DFT results

Formula, Symmetry, Case, Theory, Remark, "Base-10 logarithm of the mass-action constant for pair formation at 100 °C (dilute solution, concentrations per host atom)", "Base-10 logarithm of the mass-action constant for pair formation at 400 °C (dilute solution, concentrations per host atom)"
Mo, #229, "Ag_Mo-O_i pair, 108-site supercell", PBEsol on rescaled r2SCAN geometries, "not checked against measurements; the interaction reaches far, so further shells and periodic images may matter; only an order of magnitude, with no vibrational entropy", 8.6, 5.0